Calculated properties

## InAl7N5AsP2 (Pm)
TM results
energy of mixing from InAl7N5P3 and InAl7N5As3 in the Pm structure: -4.475 meV/atom